Calculated properties

Within hybrid DFT (HSE06), antisite nitrogen on the silicon sublattice (NSi) in beta-Si3N4 (charge -2, spin 1/2, about C1 symmetry, nucleus: N with 2 Si at 1.61 to 1.62 Å, 2.58 Å from the atom with the most spin) is found to have a ¹⁴N Fermi contact hyperfine constant of 6.33 MHz, a ¹⁴N dipolar HFCC A_dip (A∥ = A_iso + 2A_dip) of 1.51 MHz, a ¹⁴N nuclear quadrupole coupling constant of 0.98 MHz, a quadrupole asymmetry parameter of 0.34, a Voronoi atomic spin population ρ of 0.026 electrons and a site-projected net spin of s character (PAW sphere) of 0.002 electrons.
the [VF4(H2O)2]⁻ anion in water (octahedral structure, 2S + 1 = 3) was studied in B3LYP-D4/C-PCM with 12 explicit outer waters, where its av. V–F bond distance equals 1.932 Å, its mean bond length ⟨V–Ow⟩ equals 2.091 Å, its nHB donated to outer-shell waters equals 4 and its nHB accepted from outer-shell waters equals 6.